## Ga7AlAs8 [F-43m], Si on Ga's site, an ordered alloy, on the 4a site with 4 As neighbours at a mean 2.46 Å
HSE06 + a hydrogenic model with r2SCAN's band mass results
remark: spin-orbit coupling matters here, and is left out; this method missed its lab check
transition level above valence band (+1/0): 1.48 eV
transition level below conduction band (+1/0): 0.00 eV

## amorphous In-Ga-Zn-O (In:Ga:Zn = 2:1:2), In atom (bonded to 5 O; to 4 O without the defect; 2.92 Å from the defect) at interstitial H (charge -1; as a hydroxyl; nearest metals Ga at 2.3 Å, Zn at 2.4 Å, In at 2.9 Å, Zn at 3.1 Å and In at 3.3 Å)
HSE06 on r2SCAN geometries results
remark: such values missed their lab check, which had only other elements; a learned potential made the glass; the structure isn't a minimum in HSE06; metals trap two of the electrons, and in HSE06 such forms are almost never as stable as charge +1; includes a lasting rearrangement of the glass; the sign means little, as η is near 1
quadrupole coupling C_Q of ¹¹⁵In: -311 MHz